{"compound": "TaRu3", "space_group": "P63/mmc", "method": "LDA", "density of states within about 0.2 eV of the Fermi level [states/eV per atom]": 1.248}
{"compound": "NiW3B4", "space_group": "Cm", "method": "PBEsol+DMFT", "largest lasting moment of a d shell in the paramagnet [μB]": 0.057, "largest instantaneous moment of a d shell [μB]": 1.046, "mass enhancement of the quasiparticles": 1.082}
{"compound": "ordered Ga0.2Al0.8P", "space_group": "I-4m2", "system": "lattice parameters set to GaAl4As5 values", "method": "r²SCAN", "theoretical smallest direct gap [eV]": 2.094}
{"compound": "FeB-type hafnium monosilicide", "space_group": "Pnma", "system": "shear strain of +3.38% between the [010] and [100] directions", "method": "r²SCAN+SOC", "theoretical band gap [eV]": 0.00}